Simulation summary

When an F atom (bonded to 3 Mo of the surface) of the adsorbed product of the step WF6 → WF5* + F* on p(2×1)-O/Mo(110) (0.5 ML, threefold hollow) (adsorbed at an areal density of 0.89/nm²) is calculated with r2SCAN+rVV10 (remark: the product may have lower forms), the smallest r(F–Mo) to a substrate atom is 2.11 Å, the maximum bond length r_max(F–Mo_surf) is 2.29 Å and the height above the topmost non-hydrogen atom of the adsorbate-free surface is 0.3 Å.